[PBEsol] Ti vacancy in a stack of monoclinic ZrO2(010) between TiN(001) electrodes with 5.5 more O per nm², electrode termination layer at interface 1, bonded to 5 N and 1 O atoms, sheet density 9.2×10¹³/cm² (remark: one site in one model; only its sign was checked against measurements): ΔΦB,n (> 0 when the effective work function increases) = 0.00 eV
[HSE06] interstitial O in a stack of amorphous HfO2 between W(110) electrodes, 3.4 Å inside the electrode from interface 1, 8.8×10¹³ per cm² (remark: one site in one model; includes a wider rearrangement of the stack; only its sign was checked against measurements): ΔΦB,n (> 0 when the effective work function increases) = -0.06 eV
[PBEsol] O vacancy in an m-HfO2(001) stack contacted on both sides by TiN(111) electrodes, 0.9 Å from the outermost electrode layer at interface 2, site with 1 Hf + 3 Ti nearest neighbours, areal density 6.3×10¹³ cm⁻² (remark: one site in one model; the oxide holds a little charge at the Fermi level; only its sign was checked against measurements): ΔΦB,n (> 0 when the effective work function increases) = 0.01 eV
[r2SCAN] interstitial H in a stack of orthorhombic Hf0.5Zr0.5O2 between TiN(111) electrodes with 5.6 more O per nm², distance to the outermost electrode plane 2.2 Å, interface 2, sheet density 6.3×10¹³ cm⁻² (remark: one site in one model; the oxide holds a little charge at the Fermi level; only its sign was checked against measurements): ΔΦB,n (> 0 when the effective work function increases) = 0.09 eV
[PBEsol] O replacing N in the TaN(001) / a-SiO2 / TaN(001) stack with 4.0 O atoms per nm² in excess, interface 1, electrode-side interfacial plane, coordination 5 Ta, 8.0×10^13 cm^-2 (remark: one site in one model; only its sign was checked against measurements): ΔΦB,n (> 0 when the effective work function increases) = -0.04 eV
[r2SCAN] Al_Hf in the TaC(001)–m-HfO2(001)–TaC(001) capacitor stack, 2.2 Å from the outermost electrode layer at interface 1, site with 1 C + 5 O nearest neighbours, areal density 7.5×10¹³ cm⁻² (remark: one site in one model; only its sign was checked against measurements): ΔΦB,n (> 0 when the effective work function increases) = 0.14 eV
[PBEsol] Ta vacancy in a stack of amorphous HfO2 between TaN(001) electrodes, electrode termination layer at interface 1, bonded to 5 N and 1 O atoms, sheet density 8.0×10¹³/cm² (remark: one site in one model; the oxide holds a little charge at the Fermi level; only its sign was checked against measurements): ΔΦB,n (> 0 when the effective work function increases) = 0.08 eV
[HSE06] interstitial N in a stack of amorphous SiO2 between Mo(110) electrodes with 1.8 more O per nm², in the electrode's outer plane at interface 1, 8.9×10¹³ per cm² (remark: one site in one model; includes a wider rearrangement of the stack; only its sign was checked against measurements): ΔΦB,n (> 0 when the effective work function increases) = -0.13 eV
[HSE06] vacancy on an O site in a stack of amorphous Al2O3 with TaN(001) electrodes on both sides, 2.1 Å from the outermost electrode layer at interface 2, site with 3 Al + 1 Ta nearest neighbours, areal density 8.0×10¹³ cm⁻² (remark: one site in one model; the defect moves or rebonds away from this site; another form of the defect shifts it differently; only its sign was checked against measurements): ΔΦB,n (> 0 when the effective work function increases) = 0.30 eV
[HSE06] O vacancy in a stack of orthorhombic Hf0.5Zr0.5O2 between W(001) electrodes with 6.0 more O per nm², o-Hf0.5Zr0.5O2, interface 2, distance to outer electrode plane 3.9 Å, first shell 2 Hf + 1 Zr, 7.5×10¹³/cm² (remark: one site in one model; includes a wider rearrangement of the stack; only its sign was checked against measurements): ΔΦB,n (> 0 when the effective work function increases) = 0.02 eV
[LAK] interstitial N in a stack of a-Al2O3 between Mo(110) electrodes, O-enriched by 6.2 per nm², distance to the outermost electrode plane 1.3 Å, interface 1, sheet density 8.9×10¹³ cm⁻² (remark: one site in one model; the defect moves or rebonds away from this site; only its sign was checked against measurements): ΔΦB,n (> 0 when the effective work function increases) = 0.38 eV
[r2SCAN] an O vacancy in a stack of amorphous SiO2 between Pt(111) electrodes, 1.5 Å from the electrode's outer plane at interface 1, at a site bonded to 2 Pt + 1 Si, 9.9×10¹³ per cm² (remark: one site in one model; includes a wider rearrangement of the stack; only its sign was checked against measurements): ΔΦB,n (> 0 when the effective work function increases) = 0.07 eV
[HSE06] oxygen vacancy in an Pt(111)/m-HfO2(010)/Pt(111) electrode stack, 2.1 Å from the outermost electrode layer at interface 1, site with 2 Hf + 1 Pt nearest neighbours, areal density 9.4×10¹³ cm⁻² (remark: one site in one model; run without spin; only its sign was checked against measurements): ΔΦB,n (> 0 when the effective work function increases) = -0.25 eV
[HSE06] interstitial H in a TiN(001)/a-Al2O3/TiN(001) stack with an excess of 5.2 O per nm², distance to the outermost electrode plane 2.5 Å, interface 1, sheet density 8.6×10¹³ cm⁻² (remark: one site in one model; only its sign was checked against measurements): ΔΦB,n (> 0 when the effective work function increases) = -0.38 eV
[PBEsol] a Ti vacancy in a stack of amorphous HfO2 between Ti3AlC(001) electrodes, in the electrode's outer plane at interface 1, at a site bonded to 4 Al + 1 C + 1 O, 7.2×10¹³ per cm² (remark: one site in one model; includes a wider rearrangement of the stack; the oxide holds a little charge at the Fermi level; only its sign was checked against measurements): ΔΦB,n (> 0 when the effective work function increases) = 0.14 eV
[LAK] substitutional O at the N site in an amorphous Ta2O5 stack between TiN(001) electrodes, electrode termination layer at interface 1, bonded to 1 Ta and 5 Ti atoms, sheet density 8.6×10¹³/cm² (remark: one site in one model; the oxide holds a little charge at the Fermi level; only its sign was checked against measurements): ΔΦB,n (> 0 when the effective work function increases) = -0.17 eV
[LAK] a W vacancy in a stack of amorphous Al2O3 between W(110) electrodes with 6.2 more O per nm², in the electrode's outer plane at interface 1, at a site bonded to 2 O + 6 W, 8.8×10¹³ per cm² (remark: one site in one model; includes a wider rearrangement of the stack; only its sign was checked against measurements): ΔΦB,n (> 0 when the effective work function increases) = 0.37 eV
[PBEsol] Mg occupying one Hf site in a monoclinic HfO2(010) stack with Mo(110) top and bottom electrodes and extra O at an areal density of 5.6 nm⁻², N = 9.4×10¹³ cm⁻², m-HfO2 site coordinated to 7 O, 3.2 Å from the electrode's outermost plane at interface 1 (remark: one site in one model; only its sign was checked against measurements): ΔΦB,n (> 0 when the effective work function increases) = 0.38 eV